Simulation summary

AlInCaCl₆ [P312, #149] by r²SCAN+rVV10 (remark: doubtful) -> hole mass (harmonic mean over directions) 0.826 m_e
Hg₂Mg₃Se₅ [I-4m2, #119] by r2SCAN -> hole mass (harmonic mean over directions) 0.404 m_e